A (101)-oriented surface of tetragonal copper aluminum diselenide [P42/m] (12.5 Å thick film) was studied in DFT-LDA, where its IP equals 5.78 eV.

Within HSE12, a sheet of Ga6Te4SeS [Cm] (2 layers) (remark: doubtful) is found to have an IP of 5.85 eV.

A (010)-oriented surface of monoclinic Al3B2P4As [Cm] (7.1 Å thick film) was studied in r2SCAN meta-GGA (remark: doubtful: the cell isn't fully relaxed), where its IP equals 5.60 eV.

Within AM05, a (010)-oriented surface of monoclinic Y4N2Te3 [C2/m] (8.1 Å thick film) is found to have an IP of 3.95 eV.

Within r2SCAN meta-GGA, the (11-20) surface of MgPbSnS3 [P3m1] (7.9 Å film) is found to have an IP of 4.84 eV.

Within PBEsol+D3(BJ), the (101) surface of K2SCl4Br2 [I4/m] (22.7 Å film) is found to have an IP of 6.18 eV.

A (100)-oriented surface of monoclinic Al6PAs5 [C2] (12.0 Å thick film) was studied in vdW-DF-cx, where its IP equals 5.36 eV.

A (10-10)-oriented surface of hexagonal cesium manganese bromide [P63/mmc] (13.1 Å thick film) was studied in GGA-PBEsol (remark: not the ground state), where its IP equals 4.39 eV.

Within WC, a (110)-oriented surface of tetragonal zinc oxide [I4/m] (17.4 Å thick film) is found to have an IP of 5.84 eV. Experimentally, ZnO (P63mc) has an ionisation energy of 7.3 eV (n-type, depends on adsorbed gases).

A (11-20)-oriented surface of rhombohedral CdInPSe [R3m] (10.5 Å thick film) was studied in r2SCAN meta-GGA, where its IP equals 5.69 eV.

Within r²SCAN+D3(BJ)-ATM, a (11-20)-oriented surface of rhombohedral MgCdSeTe [R3m] (4.4 Å thick film) is found to have an IP of 6.12 eV.

A (100)-oriented surface of orthorhombic Rb2MgClBr3 [Immm] (7.5 Å thick film) was studied in r²SCAN+D3(BJ), where its IP equals 5.72 eV.

A (110)-oriented surface of cubic francium astatide [Pm-3m] (16.5 Å thick film) was studied in r2SCAN meta-GGA, where its IP equals 4.92 eV.

A (100)-oriented surface of theta-aluminum oxide (22.9 Å thick film) was studied in r2SCAN meta-GGA, where its IP equals 7.07 eV.

Within DFT-LDA, a 2D form of monoclinic At2Br [C2] (4 monolayers) is found to have an IP of 6.17 eV.

Within HSE06 hybrid DFT, a (001)-oriented surface of wolframite-type nickel molybdate [P2/c] (4.9 Å thick film) (remark: not the ground state) is found to have an IP of 8.32 eV.

A (110)-oriented surface of cubic Sr2AgBi [Fm-3m] (11.2 Å thick film) was studied in HSE06 hybrid DFT, where its IP equals 3.01 eV.

A substitutional Sb impurity at the Se site in a sheet of HgTeSe2 (1 of 24 replaced) was studied in r2SCAN meta-GGA (remark: doubtful), where its IP equals 5.64 eV.

A (110)-oriented surface of monoclinic Rb2Cu2HfTe4 [C2/m] (11.9 Å thick film) was studied in GGA-PBEsol, where its IP equals 4.14 eV.

Within TM, a sheet of Sn3TeSe8 [R-3m] (1 layer) is found to have an IP of 5.59 eV.

Within HSE12s, a (110)-oriented surface of orthorhombic HfSnS3Se [Imm2] (15.6 Å thick film) is found to have an IP of 6.68 eV.

Within optB86b-vdW, a (010)-oriented surface of monoclinic AgZnGaSe3 [Cm] (10.0 Å thick film) is found to have an IP of 5.71 eV.

A (001)-oriented surface of rocksalt silver chloride (16.3 Å thick film) was studied in GGA-PBEsol, where its IP equals 5.36 eV. In experiments on AgCl (Fm-3m), the ionisation energy is 6 eV (photoemission threshold).

Te substituting for Br (next to 3 Pb) in a sheet of CaPb2Br6 (1 in 18) was studied in rev-vdW-DF2 (remark: doubtful), where its IP equals 6.56 eV.

Within r2SCAN meta-GGA, the (001) surface of BeP2 [C2/c] (11.2 Å film) is found to have an IP of 4.53 eV.

Within r2SCAN meta-GGA, a (11-20)-oriented surface of rhombohedral CsAcS2 [R-3m] (4.4 Å thick film) is found to have an IP of 4.55 eV.

Within rVV10, a 2D form of monoclinic LiScI4 [C2/m] (2 monolayers) is found to have an IP of 6.17 eV.

A (100)-oriented surface of monoclinic Pb4CdTe5 [C2/m] (15.4 Å thick film) was studied in r2SCAN meta-GGA, where its IP equals 4.66 eV.

A (11-20)-oriented surface of trigonal ordered Hg0.25Zn0.75S [P3m1] (3.9 Å thick film) was studied in r²SCAN+rVV10, where its IP equals 6.27 eV.

The (010) surface of CsPdBr3 [C2/m] (10.7 Å film) was studied in r2SCAN meta-GGA, where its IP equals 6.44 eV.

The (001) surface of LaSbO4 [C2/c] (8.2 Å film) was studied in r²SCAN+D4, where its IP equals 5.87 eV.

Within r²SCAN+SOC, a (11-20)-oriented surface of trigonal Th2N2S [P-3m1] (15.9 Å thick film) is found to have an IP of 3.67 eV.